According to DFT-r2SCAN, La₅CuGa₄ [#123] has a Vzz at the Cu nucleus of -1.84 ×10²¹ V/m², a ηQ(Cu) of 0.00, a magnitude of the Cu quadrupole coupling constant of 9.80 MHz and a highest pure quadrupole resonance frequency of copper of 4.90 MHz. According to r2SCAN+U, NpBrCl₂ [#9] has an average Bader volume of Np of 21.7 Å^3, an average Bader volume of Br of 42.0 Å^3 and an average Bader volume of Cl of 36.2 Å^3.